First-principles data

When B₅GaN₆ (P6̄2m) is calculated with LDA, the hole effective mass mh* harmonically averaged over directions is 0.885 m_0.